{"formula": "pristine Cu(111)", "case": "(ethylcyclopentadienyl)(pyrrolyl)ruthenium adsorbed, A = 0.88 nm² per cell", "xc": "rev-vdW-DF2//r2SCAN+rVV10", "remark": "this method missed its lab check on desorption; a lower, reacted state exists; crowded by its periodic images", "energy change on adsorption of the intact molecule (negative if bound) [eV]": -1.30}
{"formula": "individual Ta atom on a free-standing 1H-WS2 membrane with a defect cut from its upper face by removing one W and three S atoms bonded to it", "case": "adatom site after deposition from below", "xc": "r2SCAN+rVV10", "remark": "this method missed its lab check", "h above the central plane of the sheet [angstrom]": -0.17}
{"formula": "YPdGa2", "sg": "Cmcm", "case": "r2SCAN structure, axes a < c < b", "xc": "LAK + Boltzmann transport with a constant mean free path", "remark": "the same calculation in r2SCAN missed its lab check", "initial slope dρ_H/dB of the ordinary Hall resistivity for B ∥ a at 295 K (negative if electron-like) [×10⁻¹⁰ m³/C]": 3.18, "initial slope dρ_H/dB of the ordinary Hall resistivity for B ∥ b at 295 K (negative if electron-like) [×10⁻¹⁰ m³/C]": 5.60, "initial slope dρ_H/dB of the ordinary Hall resistivity at 295 K for B ∥ c (negative if electron-like) [×10⁻¹⁰ m³/C]": 3.57, "direction-averaged ordinary low-field Hall coefficient RH at 295 K (negative for electrons) [×10⁻¹⁰ m³/C]": 4.12}
{"formula": "[IrCl(H2O)5]³⁺(aq)", "case": "doublet state, octahedral geometry", "xc": "ωB97M-V/SMD//B3LYP-D4 with no outer waters", "intrinsic atomic orbital (IAO) charge of the Ir atom [e]": 1.65, "partial charge of the coordinated chlorine atom in the intrinsic atomic orbital basis [e]": -0.25, "mean IAO fragment charge per aquo ligand [e]": 0.32, "highest IAO charge on any H atom [e]": 0.478, "Ir spin population": 0.70}
{"formula": "gas-phase ligand exchange SiH2Cl2 + Al(N(CH3)2)3 → SiHCl2N(CH3)2 + AlH(N(CH3)2)2", "xc": "transition-state theory with Eckart tunneling on ωB97M-V//ωB97X-D3(BJ)", "remark": "not checked against measurements; a lower saddle may exist; overstated, as the saddle lies below the reactants", "decadic logarithm of the fraction of reactive collisions in the infinite-pressure limit at 100 °C": -6.0, "decadic logarithm of the fraction of reactive collisions in the infinite-pressure limit at 200 °C": -6.2, "decadic logarithm of the fraction of reactive collisions in the infinite-pressure limit at 300 °C": -6.3, "decadic logarithm of the fraction of reactive collisions in the infinite-pressure limit at 400 °C": -6.3}
{"formula": "Sm-type Li", "case": "r²SCAN geometry", "xc": "PBEsol + Boltzmann transport with a constant relaxation time", "remark": "the same calculation in r2SCAN missed its lab check on Hall coefficients for a constant mean free path", "initial slope dρ_H/dB of the ordinary Hall resistivity for B ∥ a at 295 K (negative if electron-like) [×10⁻¹⁰ m³/C]": -1.33, "initial slope dρ_H/dB of the ordinary Hall resistivity at 295 K for B ∥ c (negative if electron-like) [×10⁻¹⁰ m³/C]": -1.17, "direction-averaged ordinary low-field Hall coefficient RH at 295 K (negative for electrons) [×10⁻¹⁰ m³/C]": -1.27}
{"formula": "Ce-doped orthorhombic Pbcn Hf0.5Zr0.5O2 with 6.25% of cation sites doped", "case": "epitaxially strained to the (001) plane of the polar phase at 0% biaxial strain, in its own lowest-energy orientation, single Hf15Zr15Ce2O64 SQS", "xc": "r2SCAN+rVV10", "remark": "not checked against measurements", "shortest pseudocubic lattice parameter [angstrom]": 5.067, "median of the three pseudocubic lattice parameters [angstrom]": 5.270, "longest pseudocubic lattice constant [angstrom]": 5.601}
{"formula": "an intermediate of the gas-phase ligand exchange Ti(CH3)Cl3 + AlH3 → TiH(CH3)Cl2 + AlH2Cl", "case": "singlet, with both the old and the new bonds", "xc": "ωB97X-D3(BJ)", "S − S(separated reactants) at 298 K and 1 bar [J/(mol K)]": -147.8, "r(Ti–Al) for the extra bond linking the two reactants [angstrom]": 2.98, "Mayer bond order of the additional Ti–Al bond between the two reactants": 0.24, "net Hirshfeld charge on the first reactant moiety [e]": 0.03}